Q: What does DFT-PBEsol give for tetragonal strontium stannate (+1.5% uniaxial strain along [001])?
A: The electron effective mass m* is 0.29 m₀.

Task: estimate the GFN1-xTB (tight binding) result for GeSi2N4 (Pm) (-1% biaxial strain in the (100) plane).
Answer: electron effective mass m* 0.87 m₀